DFT results

Crystal  Symmetry  Case  Theory  Remark  Result
ordered MoAs0.5P0.5  Pmn21  -  GGA-PBE  -  average volume per atom 16 Å3/atom
Cu2SeTe  Pmm2  sheet, 2 layers  r²SCAN+rVV10  -  density of states within about 0.2 eV of the Fermi energy 0.382 states/eV per atom
(100) In3PAsSb surface  Imm2  film thickness 6.5 Å  GGA-PBEsol  doubtful: the gap is so narrow that the bands may be crossed or inverted  theoretical band gap 0.1 eV
MgGaAlO4  R3m  neutral Al antisite on the Ga site, periodic cell with 28 atoms  HSE06@PBE  -  theoretical widest gap in the density of states around E_F 4.517 eV; theoretical occupied-unoccupied gap 4.517 eV
InTeI  P21/c  two-dimensional (2D) nanosheet, 1L  HSE06@PBE  -  IP 6.2 eV
(001) Al4Ni3 surface  C2/m  film thickness 18.6 Å  RPBE  -  density of states within about 0.2 eV of the Fermi energy 0.400 states/eV per atom
MoSeTe  P-6m2  Sb at the Te position, 1 of 8 replaced  r²SCAN+rVV10  doubtful: it includes the strain energy of another functional's geometry  substitution energy 1.1 eV
ordered Hf0.5Zr0.5Se1.25S0.75  -  two-dimensional (2D) nanosheet  PET-OMAD-S (machine-learned potential)  -  E_mix (reference: HfZrSe4 and HfZrS4 sheets of the same type) -0.057 meV per atom
CdCoSb4  P21/c  -  GGA-PBE  -  average volume per atom 24 Å3/atom
NbTiCN  R3m  neutral Nb vacancy, periodic cell with 28 atoms  GGA-PBE  -  mean outward displacement of first-shell atoms from the defect site 0.041 angstrom; maximum displacement of a host atom from its unrelaxed position 0.140 angstrom
TiCrBr5Cl  -  sheet  GGA-PBEsol  doubtful: the gap is so narrow that the bands may be crossed or inverted  theoretical band gap 0.0 eV
(001) B1 MgS surface  -  film thickness 10.4 Å  GGA-PBEsol  -  electron affinity χ 2.7 eV